First-principles data

r²SCAN gives HfIn₅Zr₆ (P2/m) a ⟨V_Bader⟩(Hf) of 21.4 Å³, a ⟨V_Bader⟩(Zr) of 18.9 Å³ and a ⟨V_Bader⟩(In) of 26.2 Å³.

r²SCAN gives Nb₄TiV (P-1) a ⟨V_Bader⟩(Ti) of 12.3 Å³, a ⟨V_Bader⟩(Nb) of 19.2 Å³ and a ⟨V_Bader⟩(V) of 14.5 Å³.

r²SCAN+rVV10 gives K₅O₆Rb₇ (Amm2) a ⟨V_Bader⟩(Rb) of 31.1 Å³, a ⟨V_Bader⟩(K) of 23.3 Å³ and a ⟨V_Bader⟩(O) of 23.9 Å³.

r²SCAN gives Hf4Cr2In5 (P2/m) a ⟨V_Bader⟩(Hf) of 17.3 Å³, a ⟨V_Bader⟩(Cr) of 17.3 Å³ and a ⟨V_Bader⟩(In) of 25.1 Å³.